First-principles data

| crystal | case | theory | length of the breaking C-H bond in the transition state [Å] | magnitude of the imaginary vibrational wavenumber at the saddle point, slab kept rigid [1/cm] | Bader charge on the adsorbate in the transition state (net) [e] | zero-point vibrational energy correction to the forward reaction barrier [eV] |
|---|---|---|---|---|---|---|
| surface reaction CH$_3$C(CH)(CH$_2$)NH$_2$_ads → CH$_3$C(C)(CH$_2$)NH$_2$_ads + H_ads on single-crystal Pt(111) | - | rev-vdW-DF2 | 1.50 | 779 | 0.05 | -0.16 |
| surface reaction CH$_3$CH$_2$OH_ads → CH$_2$CH$_2$OH_ads + H_ads on Mo(110) with 3.6 × 10¹⁴ cm⁻² of preadsorbed PF$_3$ | 1.12 nm² of surface per periodic cell | rev-vdW-DF2 | 1.58 | 1017 | -0.33 | -0.17 |